At the r2SCAN+rVV10 level, CsNaIn2I4 (space group P2/m) shows a centroid of the occupied I 5p PDOS (E_VBM = 0) of -2.18 eV.
According to r2SCAN meta-GGA, Y2InGe2 (space group P4/mbm, tetragonal) has a reflectivity for light of wavelength 450 nm of 53 %, a reflectivity for light of wavelength 550 nm of 49 %, a reflectivity for light of wavelength 633 nm of 58 % and a reflectivity for light of wavelength 650 nm of 59 %.
According to r2SCAN meta-GGA, ScZr4N4 (space group I4/m, tetragonal) has a worst-axis resistivity scaling figure of merit ρ_0 × λ of 18.1 ×10⁻¹⁶ Ω m².
At the r2SCAN+rVV10 level, Bi2MoO4(TeO3)2 (space group C2/c, monoclinic) shows a Bi 6s PDOS per atom integrated over occupied states of 1.8, a centroid of the occupied Bi 6s PDOS (E_VBM = 0) of -8.07 eV, a Bi 6p PDOS per atom integrated over occupied states of 1.2, a centroid of the occupied Bi 6p PDOS (E_VBM = 0) of -4.08 eV, a Mo 4d PDOS per atom integrated over occupied states of 3.4 and a centroid of the occupied Mo 4d PDOS (E_VBM = 0) of -4.51 eV.
According to r2SCAN meta-GGA, Ta4Mo3Rh (space group Pmmm, orthorhombic) has a mean atoms-in-molecules (AIM) basin volume for Ta of 15.0 Å³, a mean atoms-in-molecules (AIM) basin volume for Mo of 17.5 Å³ and a mean atoms-in-molecules (AIM) basin volume for Rh of 19.0 Å³.
At the r2SCAN meta-GGA level, Pt5Ge (space group C2/m, monoclinic) shows a reflectivity for light of wavelength 450 nm of 58 %, a reflectivity for light of wavelength 550 nm of 62 %, a reflectivity for light of wavelength 633 nm of 66 % and a reflectivity for light of wavelength 650 nm of 66 %.
At the r2SCAN+rVV10 level, GeTe2 (space group C2/c, monoclinic) shows a worst-axis resistivity scaling figure of merit ρ_0 × λ of 354 ×10⁻¹⁶ Ω m².
At the r2SCAN+rVV10 level, Y3BiSe (space group Pnma, orthorhombic) shows a cell volume per atom of 27.4 A^3/atom.
According to r2SCAN+U, CaNiF4 (space group I4/mcm) has a formation energy relative to the convex hull of 87 meV/atom and a mass density of 3.91 g/cc.
According to r2SCAN+rVV10, Ba3TeSe2 (space group Immm) has a mean Bader charge on barium atoms of 1.43 e, a mean Bader charge on tellurium atoms of -1.39 e and a mean Bader charge on selenium atoms of -1.45 e.
At the r2SCAN+rVV10 level, RbRhAs (space group P4/nmm) shows a PDOS(E_F) of rhodium 4d orbitals per eV per atom of Rh of 0.49, a PDOS(E_F) of arsenic 4s orbitals per eV per atom of As of 0.030 and a PDOS(E_F) of arsenic 4p orbitals per eV per atom of As of 0.45.
According to r2SCAN meta-GGA, La3Ru (space group Cmcm, orthorhombic) has a real part ε_1 of the complex permittivity for 633 nm light of -1.2 and an imaginary part of the dielectric function at 633 nm of 22.